Formula & Symmetry & Case & Method & Remark & Result & observed \\
\hline
InGa3Se4 & Pm & - & PBE+D3(BJ) & - & density 5.196 g/cm³; mean distance to the nearest neighbour 2.492 Å; lattice constant a 6.651 Å; lattice constant b 3.836 Å; lattice constant c 8.328 Å; β of the conventional cell 105.7 ° & - \\
orthorhombic Al$_{3}$NiPtTi (010) & Amm2 & 3.9 Å film & WC & doubtful: it includes the strain energy of another functional's geometry & surface energy 1.9 J/m² & - \\
AgAuCu2In8 & P422 & - & SevenNet-0 (machine-learned potential) & - & formation energy 0.0 eV per atom & - \\
monoclinic Al$_{3}$As$_{2}$GaPSb & Cm & - & rev-vdW-DF2 & doubtful & electron effective mass 0.24 electron masses & - \\
CdI2-type hafnium(IV) selenide & - & - & HSE06@PBE & - & calculated band gap 1.0 eV & band gap 1.1 eV \\
triclinic Ba$_{4}$Pb$_{3}$S$_{8}$Sn & P1 & - & DFT-r2SCAN & - & volume 31 Å³ per atom & - \\
GaAlNP & R3m & (11-20) surface, 5.3 Å film & HSEsol & - & calculated band gap 1.6 eV & - \\
AgSc & - & (110) slab, about 10 Å thick, with Zn for the outermost Sc & r²SCAN+rVV10 & - & work function 4.1 eV & - \\